Calculated properties

[TASK] germanium vacancy (V_Ge) near the interface of SiO2 with (001)-oriented Si0.5Ge0.5 biaxially strained to match silicon, d_int = 4.9 Å in Si0.5Ge0.5 (interface #2), 1NN shell: 2 Ge, 2 Si (remark: one site in one model; shallow levels aren't counted; a nearby site is lower; a lower state of another sort isn't counted; the defect moves or rebonds away from this site): q(EF = E_VBM), Si0.5Ge0.5 = 0.00 e, most stable defect charge when the Fermi energy is at the bottom of the Si0.5Ge0.5 conduction band = -2 e